First-principles data

1. BeCd3S2Te2 (R3m): optB86b-vdW (remark: doubtful: the gap is so narrow that the bands may be crossed or inverted) theoretical E<sub>g</sub> (direct) 0.081 eV